Formula  Functional  Formation energy (reference: atom in c-Si) [eV]  Reaction energy of the hop [eV]
Si hopping along O-Si⁴⁺-Ge(for O) at a Si(110)/SiO2 interface, model D (around 12: Si-O-Si 128° and 127°)  PET-MAD (a learned potential)  3.29  -2.00
P migration along the Si⁰-Si³⁺-O pathway at the Si(110)/SiO2 interface (model C, entry 40, Si-Si bond length 2.34 Å, Si-O-Si bond angle 140°)  r²SCAN (VASP, on a learned potential's structure)  2.62  0.969
Ga hopping along Si³⁺-O-Si⁴⁺ at a Si(001)/SiO2 interface, model B (across 2: Si-O-Si 125°)  r²SCAN (CP2K, on a learned potential's structure, mesh: 2)  3.42  -0.157
N jump along Si(0)-Si(2+)-O in model A of the SiO2/Si(001) interface (entry 20, Si-Si bond length 2.36 Å, Si-O-Si bond angle 139°) at an applied strain of -7.0%  PET-MAD (a learned potential)  -1.18  3.93